Simulation summary

Calculations on a neutral Se vacancy in PtSeTe in #156 (supercell size: 27 atoms) with PBE yield a density of electronic states g(E) within roughly 0.4 eV on either side of the Fermi level of 0.333 states/eV per atom.

With WC, we obtain for the (001) surface of MnAl12 in Im-3 (11.1 Å film) a density of electronic states g(E) within roughly 0.2 eV on either side of the Fermi level of 0.405 states/eV per atom.

Calculations on the (010) surface of LiMg2Sn in Cm (8.3 Å film) with PBE yield a density of electronic states g(E) within roughly 0.2 eV on either side of the Fermi level of 0.219 states/eV per atom.

With vdW-DF, we obtain for a sheet of Ga8TeSe3S4 (remark: doubtful) a conduction band minimum below the vacuum level of 3.7 eV.

Calculations on the (11-20) surface of WC-type NbN in P-6m2 (7.3 Å film) with LDA yield a density of electronic states g(E) within roughly 0.2 eV on either side of the Fermi level of 0.556 states/eV per atom.

Calculations on a (101̄0)-oriented surface of Mg₅Au in #155 (thickness t = 9.3 Å) with PBE yield a specific surface energy of 0.7 J m⁻².

Calculations on O incorporated on the B sublattice in LaRh₃B in #221 (25% O doping) with r2SCAN (remark: doubtful) yield a density of electronic states g(E) within roughly 0.4 eV on either side of the Fermi level of 0.662 states/eV per atom.

Calculations on Nb6SnPb in Pm-3 with PBE yield a formation energy per atom of 0.0 eV per atom.